Crystal, Symmetry, Theory, Debye temperature derived from elastic moduli [K]
VNiGa, I4mm, PBEsol, 456.2
Cd2AgGaTe4, I-42m, PBEsol, 172.1
ScGa2AlN4, P2/m, PBEsol, 751.2
LaMgAuAg, R3m, PBEsol, 206.3
BaSb2O6, C2/m, HISS, 389.6
V3CN2, Ima2, PBEsol, 834.6
Sc2TeSe, R-3m, PET-OMat-S (machine-learned potential), 290.6
In2Ga3BAs6, Pmm2, PET-OMat-S (machine-learned potential), 294.9
In3GaAlAs5, Imm2, PBEsol, 273.0
Zr3Pd4Bi2As2, I-42m, PBEsol, 245.6
BVO4, I4_1/amd, LDA, 1075
Mg3ZnSe4, R-3m, PBEsol, 358.9
Cs3AuI2, I4/mmm, PBEsol, 88.55
YCuOS, P4/nmm, PBEsol, 385.1
SrAgP, P-6m2, PBEsol, 297.3
Al2Se2Te, Immm, HSE06, 317.6
Al3SeS, P2/m, PBEsol, 372.2
Y2C3N6, C2/m, PBEsol, 511.6
In2Ga3Sb2As3, Imm2, MACE-MPA-0 (machine-learned potential), 228.2
Ca4Ir2Pt2C3N, Fmmm, PBEsol, 322.7
Na2Ag2Al, Immm, PBEsol, 208.1
InScTi2Ag2, I4mm, SevenNet-0 (machine-learned potential), 203.9
ZrHfN2, Pmmn, r2SCAN, 580.7
KBeSb, P6_3/mmc, PBEsol, 291.5
ScCuOTe, P4/nmm, PBEsol, 325.4
YScInN3, Imm2, PBEsol, 579.2
NaTlS, P3m1, N12, 124.6
Pb2WO5, C2/c, PBEsol, 260.1
Al2InGaAsSb3, Amm2, vdW-DF2, 231.5
Ta3P5, Cmcm, PBEsol, 317.5
NaRhS2, R-3m, LDA, 371.2
NiRh2, I4/mmm, PBEsol, 489.4